When antifluorite rubidium selenide is calculated with DFT-PBE, the E_form is -1.1 eV/atom.
We ran revPBE+D3 on an atomically thin sheet of SnSSe (two layers, turned 180°, Se over Sn) (remark: doubtful) and found that its ionization potential (IP) is 6.6 eV.
We ran GFN1-xTB (tight binding) on ordered AlAs0.5P0.5 in #47 (3 + 3 superlattice) and found that its average volume per atom is 17 Å³ per atom.
When an atomically thin sheet of tantalum disulfide (two layers, parallel, S over S) is calculated with r2SCAN+D3(BJ), the lattice parameter a is 3.369 Å, the mean nearest-neighbour (NN) spacing is 2.466 Å, the thickness excluding van der Waals radii is 9.514 Å and the centre-to-centre interlayer spacing is 6.478 Å.